Calculated properties

When a neutral Sr vacancy (V_Sr) in SrB2PbO6 in No. 148 (40-atom cell, chemical potentials of the pure elements) is calculated with MACE-MPA-0 (machine-learned potential), the formation enthalpy is 9.4 eV. When a neutral Zn-on-Si antisite (site 2 of 3) in Ru6ZnSi5 in C2/m (24-atom cell, from the pure elements) is calculated with r²SCAN, the formation enthalpy is 1.1 eV. We ran SOGGA on ScInW2O8 in No. 164 and found that its average ε∞ is 3.474 and its directionally averaged long-wavelength refractive index is 1.864. We ran HISS on Cs2AgCl7 in No. 139 and found that its calculated direct band gap is 2.415 eV. When O substituting for N (O_N) in Ca3ZnN in No. 221 (on 1 of 8 sublattice sites) is calculated with HSE (remark: doubtful), the ΔE_sub is -3.8 eV. We ran LDA on Au3Cu2Zn3 in No. 189 and found that its average DOS within approximately ±0.2 eV of the Fermi level is 0.274 states/eV per atom. We ran HSE on Li substituting for Al (Li_Al) (11-fold site) in delta-Pd2Al3 (on 1 of 18 sublattice sites) (remark: doubtful) and found that its ΔE_sub is 0.9 eV. We ran GGA-PBEsol on a (0001) slab of IrCo2Al4 in No. 166 (6.5 Å thick film) and found that its surface formation energy is 2.0 J m-2. We ran r²SCAN on neutral interstitial vanadium in Ca2VN3 in No. 36 (36-atom host supercell) and found that its total spin magnetic moment of the cell is 1 μ_B and its highest spin moment of any atom is 0.424 μ_B. We ran r²SCAN on Ge substituting for Sn (Ge_Sn) in K2PbSn2Se4 in No. 12 (on 1 of 12 sublattice sites) and found that its calculated largest energy gap near the Fermi level is 0.906 eV and its calculated energy of the lowest unoccupied state relative to the highest occupied state is 0.906 eV. We ran r²SCAN on Cs2I3Br in No. 8 and found that its Voigt–Reuss–Hill shear modulus is 2.56 GPa, its Young's modulus E in the Hill approximation is 6.98 GPa, its Poisson's ratio from the Hill-averaged bulk and shear moduli is 0.361, its longitudinal sound velocity vl (polycrystalline) is 1.802 km s⁻¹, its polycrystalline transverse sound velocity is 0.840 km s⁻¹ and its Debye temperature ΘD from the average sound velocity is 73.87 K. When a (010) slab of Hg2ZnTe3 in No. 9 (6.8 Å thick film) is calculated with HSE, the calculated energy gap is 1.7 eV. We ran GGA-PBEsol on a (110) slab of Ca2V2O7 in No. 12 (16.7 Å thick film) and found that its E_vac − E_CBM is 3.7 eV. When MgRu2B2 in P4/mbm is calculated with LDA, the average DOS within approximately ±0.4 eV of the Fermi level is 0.418 states/eV per atom. We ran GGA-PBEsol on Ga2AlB2As5 in R3m and found that its cell volume per atom is 19 Å³/atom. When a (11-20) slab of LaRuSbO6 in No. 149 (10.5 Å thick film) is calculated with r²SCAN, the ionization energy is 5.2 eV. We ran r²SCAN on Rb substituting for Ba (Rb_Ba) in BaAg2BiAs in No. 129 (on 1 of 8 sublattice sites) (remark: doubtful) and found that its ΔE_sub is 1.8 eV. When TlFeBr4 in No. 52 is calculated with HISS (remark: not the ground state), the highest spin moment of any atom is 4.080 μ_B. When YbCu2Si2 in I4/mmm is calculated with GGA-PBEsol, the E_form is -0.6 eV atom⁻¹. We ran r²SCAN on Ni substituting for Pt (Ni_Pt) (6-fold site) in Pt3Se4 in No. 141 (on 1 of 12 sublattice sites) (remark: doubtful: it includes the strain energy of another functional's geometry) and found that its ΔE_sub is 0.1 eV. When a neutral Mg-on-Zn antisite in Mg2ScZn in P4mm (32-atom cell) is calculated with GGA-PBEsol, the average DOS within approximately ±0.4 eV of the Fermi level is 0.687 states/eV per atom. When Ni substituting for Ru (next to 7 Al, 6 Ru and 1 Ta) in TaRu6Al5 in C2/m (1 in 18) is calculated with LDA (remark: doubtful: it includes the strain energy of another functional's geometry), the ΔE_sub is -0.2 eV. When the (10-10) surface of RhNiP in P-62m (10.2 Å film) is calculated with r²SCAN, the average DOS within approximately ±0.2 eV of the Fermi level is 0.608 states/eV per atom. When a (001) slab of CaRuO3 in No. 62 (5.3 Å thick film) is calculated with GGA-PBEsol (remark: doubtful: the result may have an error that comes from the set-up or the analysis), the highest spin moment of any atom is 0.826 μ_B.